According to r2SCAN on HSE06 geometries, a vanadium dopant on a Si site in alpha-quartz silica (space group P3_221, No. 154) (charge 0, spin 1/2, about C2 symmetry, nucleus: V with 4 O at 1.76 to 1.77 Å, part of the defect and with the most spin) (remark: not checked against measurements) has a ⁵¹V quadrupolar coupling constant of 6.19 MHz.
According to DFT-HSE06, interstitial vanadium in silicon (charge +1, spin 2, about D2d symmetry, nucleus: V with 10 Si at 2.47 to 2.75 Å, part of the defect and with the most spin) (remark: not checked against measurements; the ground state is unsure) has a ⁵¹V quadrupolar coupling constant of -5.16 MHz and an asymmetry of the EFG tensor of 0.00.